- (101) surface of α-cristobalite SiO₂ with a single-silanol density of 4.9 nm⁻², C atom (in C12H15Hf; bonded to 3 H and C; one of 2 alike) of the adsorbed product of the step O-Hf(MeCp)2(OMe)* → O-HfH(MeCp)2* + H2C=O (earlier: Hf(MeCp)2Me(OMe) binds at O-H and loses Me as CH4), surface coverage 0.61 nm⁻²: PBEsol ΔSCF on r2SCAN+rVV10 geometries (remark: its lab check passed, but had no case like this; the product may have lower forms) C 1s core-level binding energy (CLBE, from the surface's pre-adsorption vacuum level, aligned to one measured peak) 290.58 eV
- clean Ge(100)-p(2×2) surface with asymmetric dimers, C atom (bonded to 2 O and C) of intact adsorbed acetic acid, surface coverage 0.78 nm⁻²: HSE06 ΔSCF on r2SCAN+rVV10 geometries (remark: less sure, as electrons probably drifted into a level that the hole pulls down) C 1s core-level binding energy (CLBE, from the surface's pre-adsorption vacuum level, aligned to one measured peak) 293.72 eV
- Si(100)-(2×1):Cl with Cl–Si–Si–Cl dimers, C atom (in C4H12N2Sn; bonded to 3 H and N; one of 4 alike) of reacted Sn(NMe2)4 (split into C4H12Cl2N2Sn (with Cl2 from the slab, with no bond to the surface) and 2 × C2H6N (on Si)), surface coverage 0.85 nm⁻²: PBEsol ΔSCF on r2SCAN+rVV10 geometries (remark: its lab check passed, but had no case like this; other products may be lower) C 1s core-level binding energy (CLBE, from the surface's pre-adsorption vacuum level, aligned to one measured peak) 290.87 eV
- bare Mo(110) surface, C atom (in CH3N; bonded to 3 H and N) of the adsorbed product of the step NMe2* → NMe* + CH3* (earlier: NMe2 is adsorbed alone), surface coverage 0.89 nm⁻²: RPBE ΔSCF on r2SCAN+rVV10 geometries (remark: its lab check passed, but had no case like this; the product may have lower forms) Fermi-referenced C 1s XPS binding energy calibrated to a single measured peak 285.27 eV
- non-crystalline HfO₂ carrying 6.7 OH per nm² of surface, C atom (in C3H7Cl2Si; bonded to 2 H and 2 C) of reacted Si(nPr)Cl3 (split into C3H7Cl2Si (on O) and Cl (on Hf)), surface coverage 0.84 nm⁻²: HSE06 ΔSCF on r2SCAN+rVV10 geometries (remark: its lab check passed, but had no case like this; one small patch, and a learned potential made the glass; other products may be lower) C 1s core-level binding energy (CLBE, from the surface's pre-adsorption vacuum level, aligned to one measured peak) 289.62 eV
- bare Ru(0001) surface, C atom (in CH3Al; bonded to 3 H and Al) of reacted AlMe3 (split into CH3Al (on Ru) and 2 × CH3 (on Ru)), surface coverage 0.99 nm⁻²: RPBE ΔSCF on r2SCAN+rVV10 geometries (remark: its lab check passed, but had no case like this; other products may be lower) Fermi-referenced C 1s XPS binding energy calibrated to a single measured peak 283.59 eV
- Ir(111)-(2×2) with 0.25 ML of O in fcc sites, C atom (bonded to 2 H, and to 3 Ir of the surface) of intact adsorbed CH2, surface coverage 0.98 nm⁻²: PBEsol ΔSCF on r2SCAN+rVV10 geometries (remark: partly dissociated, with a bond stretched by over 18%; at best metastable, as a reacted form is lower) Fermi-referenced C 1s XPS binding energy calibrated to a single measured peak 284.43 eV
- gaseous bis(acetylacetonato)platinum (Pt(acac)2), C atom (bonded to O and 2 C; one of 4 alike), isolated-molecule calculation: HSE06 ΔSCF on r2SCAN+rVV10 geometries (remark: its lab check passed, but lacked some of these elements) EB(C 1s) (E_vac = 0, calibrated to one experimental line) 292.24 eV, C 1s chemical shift referenced to the carbon atom bonded to 4 H in the free CH₄ molecule 1.40 eV
- bare anatase TiO2(101), C atom (in C6H18HfN3; bonded to 3 H and N; one of 6 alike) of the adsorbed product of the step Hf(NMe2)4 → Hf(NMe2)3* + NMe2*, coverage 0.86 per nm²: HSE06 ΔSCF on r2SCAN+rVV10 geometries (remark: its lab check passed, but had no case like this; the product may have lower forms) C 1s core-level binding energy (CLBE, from the surface's pre-adsorption vacuum level, aligned to one measured peak) 290.77 eV
- Al₂O₃(0001) (α phase, clean surface), C atom (bonded to 2 H, C and Al, and to Al of the surface) of intact adsorbed AlEt3, surface coverage 0.73 nm⁻²: r2SCAN ΔSCF on r2SCAN+rVV10 geometries (remark: its lab check passed, but had no case like this; at best metastable, as a reacted form is lower) C 1s core-level binding energy (CLBE, from the surface's pre-adsorption vacuum level, aligned to one measured peak) 289.13 eV
- gaseous difluorocarbene (CF2), C atom (bonded to 2 F), isolated molecule: PBEsol ΔSCF on r2SCAN+rVV10 geometries EB(C 1s) (E_vac = 0, calibrated to one experimental line) 298.12 eV, C 1s chemical shift referenced to the carbon atom bonded to 4 H in the free CH₄ molecule 7.28 eV
- clean (110)-oriented RuAl surface, C atom (in C4O4W; bonded to O and W, and to Ru of the surface) of reacted W(CO)6 (split into C4O4W (on Al and Ru) and 2 × CO (on Ru)), surface coverage 1.00 nm⁻²: r2SCAN ΔSCF on r2SCAN+rVV10 geometries (remark: its lab check passed, but had no case like this; other products may be lower) Fermi-referenced C 1s XPS binding energy calibrated to a single measured peak 285.11 eV
- bare W(110) surface, C atom (bonded to 3 H and Si, and to W of the surface) of intact adsorbed SiMe3(NHSiMe3), surface coverage 0.88 nm⁻²: PBEsol ΔSCF on r2SCAN+rVV10 geometries (remark: its lab check passed, but had no case like this; at best metastable, as a reacted form is lower) Fermi-referenced C 1s XPS binding energy calibrated to a single measured peak 283.98 eV
- bare TiN(100), C atom (bonded to H, C and N; 3.0 Å above the adsorbate-free surface's top heavy atom) of intact adsorbed imidazole, coverage 0.86 per nm²: RPBE ΔSCF on r2SCAN+rVV10 geometries (remark: its lab check passed, but had no case like this; the hole is probably overscreened in this small cell) Fermi-referenced C 1s XPS binding energy calibrated to a single measured peak 286.23 eV
- bare Cu(111) surface, C atom (in C5CrO5; bonded to O and Cr, and to Cu of the surface; one of 4 alike) of reacted Cr(CO)6 (split into C5CrO5 (on Cu) and CO (on Cu)), surface coverage 1.14 nm⁻²: RPBE ΔSCF on r2SCAN+rVV10 geometries (remark: its lab check passed, but had no case like this; other products may be lower) Fermi-referenced C 1s XPS binding energy calibrated to a single measured peak 285.86 eV
- bare (010) surface of NiSi (space group Pnma, b < a and b < c), C atom (bonded to 3 H and Al) of intact adsorbed AlMe3, surface coverage 0.89 nm⁻²: r2SCAN ΔSCF on r2SCAN+rVV10 geometries (remark: its lab check passed, but had no case like this; the thin slab distorts; the surface is metastable, as it has a lower form; at best metastable, as a reacted form is lower) Fermi-referenced C 1s XPS binding energy calibrated to a single measured peak 283.39 eV